First-principles data

Ba₂S₃ [I4₁md] | G0W0 with spin-orbit coupling | calculated band gap 3.4 eV
Cu₁₆Hg₇CdGe₈S₃₂ [Cm] | r2SCANh | calculated band gap 1.1 eV
SnGe₄O₉ [C2] | DD-RSH-CAM with spin-orbit coupling | calculated band gap 5.8 eV
Pb₃TiO₆ [Cmc2₁] | G0W0 with spin-orbit coupling | calculated band gap 2.2 eV
LiBiS₂ [I4₁/amd] | r2SCAN+rVV10 (remark: without spin-orbit coupling) | calculated band gap 0.9 eV
Ca₆GeO₈ [Fm-3m] | HSE06 | calculated band gap 4.4 eV
Zn₁₆TaNb₇N₂₄ [Pm] | r2SCANh | calculated band gap 3.1 eV
AgCd₂GaO₄ [I-42m] | HSE06 | calculated band gap 1.1 eV